Computed values

We ran OFR2 on MoRh2 (space group Cmcm) and found that its density of states within about 0.4 eV of the Fermi level is 0.796 states/eV per atom.